Q: What does r²SCAN+D3(BJ) give for 1T-HfS2 (space group P-3m1) (+3.6% uniaxial strain along [1-100], other dimensions held)?
A: The calculated minimum direct band gap is 2.043 eV.

Task: estimate the r2SCAN result for In5P4Sb (space group No. 8) (uniaxially strained by +3% along [100]).
Answer: lowest Γ-point phonon frequency excluding acoustic modes (imaginary reported as negative) 45.02 1/cm

Q: What does r²SCAN+D3(BJ)-ATM give for F6GeKLi (space group No. 149)?
A: The formation enthalpy is -3.0 eV per atom.

Task: estimate the LDA result for PoSe4Te (space group No. 5) (remark: doubtful: it relaxed to a cell whose proportions differ from the given one's by over 8%).
Answer: formation enthalpy 0.0 eV per atom

Task: estimate the PET-OMat-S (machine-learned potential) result for Co2Mo (space group No. 71) (remark: without LO-TO splitting).
Answer: ω_max(Γ) 216 1/cm

Q: What does LDA give for GeLa2MgO6 (space group No. 148)?
A: The calculated electronic band gap is 4.5 eV.

Q: What does HSE06 give for VAl3 (space group Pm-3m) (at 12 GPa)?
A: The V/N is 13 A^3/atom.

Q: What does MS2 give for CuGaIrPd (space group No. 216) (P = 2.5 GPa)?
A: The V/N is 13 A^3/atom.

Q: What does Stillinger-Weber (force field) give for HgSeTeZn (space group No. 156) ((001) biaxial strain, ε = +3%) (remark: without LO-TO splitting)?
A: The ω_max(Γ) is 293 1/cm.

Q: What does PBEsol give for FeGa2Te4 (space group No. 111) (uniaxially strained by -1.2% along [001]) (remark: not the ground state)?
A: The magnetization M is 0.6 μB/atom.

Task: estimate the N12 result for Ag2BaInMg (space group No. 119).
Answer: calculated electronic band gap 0.0 eV

Task: estimate the HSE06 result for RhScTi (space group No. 189).
Answer: V/N 18 A^3/atom